DFT-r2SCAN run on silver tin selenide Ag5SnSe6 (C2/m, no. 12), (010) face, 11.6 Å slab finished: DOS within ~0.2 eV of EF = 0.490 states/eV per atom